{"formula": "GeMgO₆Y₂", "sg": "P4/mmm", "xc": "MACE-MPA-0 (machine-learned potential)", "volume [Å³/atom]": 11.1}